DFT results

[PBEsol+SOC] Fe2Ni3Cu (P4/mmm): magnetic moment = 1.10 μB/atom
[EV93] InCd2PN4 (Pmn21, No. 31), on the lattice of Mg2InPN4 (remark: doubtful): mean electronic relative permittivity = 5.609, long-wavelength refractive index (mean over directions) = 2.368
[DFT (LDA)] K2SICl3Br2 (Fmm2, No. 42): formation energy = -1.19 eV/atom
[DFT-PBEsol] AlCa3O (Pm-3m, No. 221): formation energy = -1.32 eV/atom
[hybrid DFT (HSE06)] BaLaKF6 (P-6, No. 174), on the lattice of KLaPbF6: calculated band gap = 9.21 eV
[DFT (LDA)] GaInMg2Sr (Fmm2, No. 42): volume = 24.4 Å³/atom
[DFT (r2SCAN)] PbZr2Ba3O9 (P-3m1, No. 164), -0.75% biaxial strain in the (0001) plane: lowest optical phonon at the zone centre (negative if imaginary) = 77.59 cm⁻¹, mean electronic relative permittivity = 4.612, long-wavelength refractive index (mean over directions) = 2.148, birefringence (extraordinary less ordinary index) = 0.007
[hybrid DFT (HSE06)] Al6ZrY2 (P6/mmm, No. 191): density of states within about 0.2 eV of the Fermi level = 0.268 states/eV per atom
[DFT-PBEsol] GaPdHf (P-6m2, No. 187): bulk modulus = 148 GPa
[BEEF-vdW] Ti3Mn (Immm), at 6 GPa: volume = 14.6 Å³/atom
[DFT-PBEsol] Na2Cu2ZrO4 (C2/m): volume = 12.8 Å³/atom
[DFT (r2SCAN)] Ag2InGaSeTe3 (P1): lowest optical phonon at the zone centre (negative if imaginary) = 27.65 cm⁻¹